When orthorhombic ErBiW₂O₉ (Pnma) is calculated with SCAN (remark: 4f levels left out), the calculated min. direct gap is 3.58 eV.
When Mn3Al2Si3O12 (Ia-3d) is calculated with HSE06+D3 (remark: D3 may have made this false), the calculated min. direct gap is 5.55 eV.